formula; case; theory; remark; result
α-cristobalite SiO2(101) with 4.9 single silanols per nm²; "reaction O-Ge(OEt)3* + Se(SiMe3)2 → O-Ge(OEt)2(Se(SiMe3))* + SiMe3(OEt) (ligand swap with a co-reactant; following O-H* + Ge(OEt)4 → O-Ge(OEt)3* + EtOH; the grafted Ge is bonded to one O of the surface), 1.63 nm² cell"; r²SCAN+rVV10; -; "ZPE correction to the activation energy relative to the adsorbed state -0.03 eV; zero-point energy correction to the transition-state energy relative to the separated reactants -0.03 eV; zero-point energy correction to the adsorption energy before reaction 0.00 eV; ΔE_ZPE of reaction, separated products minus separated reactants 0.00 eV"
otherwise bare GaN(101̄0); "reaction H2(g) + C2H5* → H* + C2H6(g) (exchange with a surface group; the molecule's H atom bonds to the surface group's C atom, and the rest of the molecule stays on the surface) at a surface Ga atom, with an H-terminated N neighbour, 1.32 nm² supercell"; r²SCAN+rVV10; -; "ZPE correction to the activation barrier, relative to the adsorbed state -0.01 eV; zero-point energy correction to the transition-state energy relative to the separated reactants 0.09 eV; zero-point energy correction to the adsorption energy before reaction 0.10 eV; ZPE contribution to the overall reaction energy, with reactants and products both at infinite separation 0.17 eV"
hydroxylated α-phase Al₂O₃(0001) at 15.3 bridging OH per nm²; reaction O-H* + AlHMe2 → O-AlMe2* + H2 (first ligand exchange), cell area 1.37 nm²; r²SCAN+rVV10; other bonds change too; "ZPE correction to the activation energy relative to the adsorbed state -0.10 eV; zero-point energy correction to the transition-state energy relative to the separated reactants -0.01 eV; ΔE_ZPE of reaction, separated products minus separated reactants -0.13 eV"
clean Si(111)-(2×2) adatom–rest-atom surface; etch step PF3(g) → F (on 1 Si) + PF2 (on 1 Si), with the surface's Si-Si and Si-Si parted, and Si-Si formed (PF3 breaking its P-F bond), 1.54 nm² supercell; r²SCAN+rVV10; -; "ZPE correction to the activation energy from the adsorbed state -0.02 eV; zero-point energy correction to the transition-state energy, relative to the separated reactants -0.01 eV; zero-point correction to the adsorption energy before reaction 0.01 eV; zero-point vibrational energy correction to the reaction energy, separated reactants to product 0.02 eV"
bare Cu(111); "reaction F* + BF2* → BF3 (ligand's removal by a reducing agent's fragment; following BF3 → BF2* + F*; the grafted B is bonded to two Cu of the surface), 0.88 nm² cell"; r²SCAN+rVV10; -; "ΔZPE‡ 0.00 eV; change in the reaction energy on including ZPE, with the products fully separated 0.07 eV"
β-Si3N4(0001) with 6.0 NH2 and 6.0 NH per nm²; "reaction Al-N-H* + BCl3 → Al-N-BCl2* + HCl (next cycle's ligand exchange; following N-H* + AlMe3 → N-AlMe2* + CH4 and then N-AlMe2* + NH3 → N-AlMe(NH2)* + CH4 and then N-AlMe(NH2)* + NH3 → N-Al(NH2)2* + CH4; the grafted Al is bonded to one N and two NH2 of the surface), 1.50 nm² cell"; r²SCAN+rVV10; -; "ZPE correction to the activation energy relative to the adsorbed state -0.02 eV; zero-point energy correction to the transition-state energy relative to the separated reactants 0.07 eV; zero-point energy correction to the adsorption energy before reaction 0.09 eV; ΔE_ZPE of reaction, separated products minus separated reactants -0.09 eV"
otherwise bare InN(112̄0); "reaction H2(g) + Cl* → H* + HCl(g) (exchange with a surface group; the molecule's H atom bonds to the surface group's Cl atom, and the rest of the molecule stays on the surface) at a surface In atom, with an H-terminated N neighbour, 1.40 nm² supercell"; r²SCAN+rVV10; the saddle covers only part of the step; "ZPE correction to the activation barrier, relative to the adsorbed state -0.03 eV; zero-point energy correction to the transition-state energy relative to the separated reactants 0.06 eV"
AlOF in amorphous form; ligand transfer F* + BBr3 → Br* + BFBr2, which hands Br to a top Al atom (originally bonded to 4 F and 2 O), 1.39 nm² supercell; r²SCAN+rVV10; "one site of one small amorphous model; the saddle may be that of another motion; the starting site has a lower form"; "ZPE correction to the activation energy from the adsorbed state -0.02 eV; zero-point energy correction to the transition-state energy, relative to the separated reactants 0.01 eV"